formula  space group  case  theory  result
RhInO3 perovskite  -  -  r²SCAN  ΔHf -1.3 eV/atom
GdAgHg22Cd8S32  P-42m  -  r2SCAN+rVV10  mean atomic volume 26 Å3/atom
Zr3Sn7O20  P2/c  -  the study of doping limits (r2SCAN, against HSE06's band edges)  n-type Fermi-level pinning position below the conduction band edge -0.91 eV; EF − EV at the p-type doping limit 1.06 eV
La2Si  Pnma  -  r²SCAN  mean atomic volume 30 Å3/atom
tetragonal Zr-Rh-Bi compound ZrRh2Bi  I4/mmm, no. 139  -  PBEsol  bulk modulus B0 171 GPa
tetragonal Mn-Fe-Al compound Mn2FeAl3  P4/mmm, no. 123  -  r²SCAN  shear modulus 80 GPa; elastic modulus (E) 196 GPa
tetragonal silver magnesium tin selenide Ag2MgSnSe4  I-42m, no. 121  H_i  r2SCAN+rVV10, against HSE06's band edges  deepest defect transition level, from the nearer of the VBM and CBM 0.06 eV; EC − ED 0.06 eV; acceptor energy level EA measured from the top of the valence band 0.96 eV; H⁺ interstitial formation energy at the valence band edge 0.77 eV
rhombohedral calcium tungsten hydride Ca2WH6  R-3m, no. 166  -  r²SCAN  largest atomic magnetic moment 0.56 μB; net magnetization 0.23 T